DFT results

Compound	Symmetry	Method	Formation enthalpy [eV atom⁻¹]
TiO(SO3)	P21/c	r²SCAN+U+rVV10	-2.2
Cs7KTl4Mn4Br12Cl12	Cm	r²SCAN+rVV10	-1.6
Gd2Cr3S12	P-1	r2SCAN	-1.0
Na2SnOsO6	P21/c	r2SCAN	-1.6
PtTiF7	Ama2	HSE06+D3	-2.4
Mn4CoGe	Cmmm	r2SCAN	-0.2
Ba2Sn2Te	R-3m	r2SCAN	-1.3
zinc zirconate	Pc	r2SCAN	-2.9